Within rev-vdW-DF2//r2SCAN+rVV10, the reaction O-H* + SiCl4 → O-SiCl3* + HCl (first ligand exchange) on hydroxylated bixbyite In2O3(111), with 3.4 bridging OH per nm² (1.78 nm² cell) (remark: r2SCAN+rVV10 missed its lab check on barriers; a barrierless path may exist; a higher saddle may lie on the way; the saddle covers only a later part of the step) is found to have an energy barrier from the path's initial state of 0.04 eV, a TS energy relative to isolated reactants of -1.18 eV and a maximum rise in energy from any state to a later one on the full reaction and desorption profile of 0.32 eV.
intact La–O bond near the amorphous La2O3/amorphous SiO2 interface (0.1 Å into the amorphous SiO2 from interface 1, total charge 0, reaction: La-O + H2O → La-OH + H-O) was studied in r2SCAN + harmonic transition-state theory (remark: one path at one site in one model; the bonds that change differ from those named; an end point may not be fully relaxed; only H's modes are counted, with one too many at the saddle; no tunnelling; not checked against measurements), where its H/D KIE for the forward step at 125 °C equals 1.1, its H/D KIE for the forward step at 400 °C equals 1.0, its KIE (kH/kD) of the reverse reaction at 125 °C equals 1.0 and its KIE (kH/kD) of the reverse reaction at 400 °C equals 1.0.
Within PBEsol ΔSCF on r2SCAN+rVV10 geometries, an O atom (bonded to C; one of 2 alike) of intact adsorbed dicobalt hexacarbonyl tert-butylacetylene on pristine ruthenium (0001) substrate (adsorbed at a surface density of 0.63 × 10¹⁴ per cm²) (remark: its lab check passed, but had no case like this; partly dissociated, with a bond stretched by over 18%; a charge-transfer final state, so the main line may lie higher) is found to have a BE(O 1s) relative to the Fermi edge with single-line experimental calibration of 532.43 eV.
An O atom (bonded to 3 Ga; 3.18 Å from the defect) at interstitial H (charge -1; as a hydroxyl; nearest metals Ga at 2.2 Å, Zn at 2.5 Å, Ga at 2.5 Å, Ga at 2.7 Å and Ga at 3.1 Å) in amorphous gallium-zinc oxide (5:1 Ga:Zn) was studied in r2SCAN (remark: such values missed their lab check; a learned potential made the glass; metals trap two of the electrons; includes a lasting rearrangement of the glass), where its ¹⁷O quadrupolar coupling constant C_Q equals 5.47 MHz and its electric-field-gradient (EFG) asymmetry η equals 0.25.